Computed values

| compound | space group | method | spin polarisation of the current, negative for the minority spin [%] | lowest plasma frequency of any direction [eV] | highest plasma frequency of any direction [eV] | resistivity times mean free path [10⁻¹⁶ Ω m²] | resistivity times mean free path, along the best axis [10⁻¹⁶ Ω m²] | resistivity times mean free path, along the worst axis [10⁻¹⁶ Ω m²] |
|---|---|---|---|---|---|---|---|---|
| SrCu3Al5 | Pnma | DFT (r2SCAN) | 0.00 | 2.66 | 5.41 | 19.4 | 11.1 | 40.9 |
| Hf3Co8Cu | R3m | DFT (r2SCAN) | 55 | 2.82 | 2.82 | 16.3 | 16.3 | 16.4 |
| Lu2CoAl3 | P6_3/mmc | DFT (r2SCAN) | 0.00 | 2.36 | 2.43 | 28.3 | 27.7 | 29.4 |
| Ba2Rh12Sb7 | P-6 | DFT (r2SCAN) | 0.00 | 1.35 | 1.89 | 35.6 | 25.1 | 45.0 |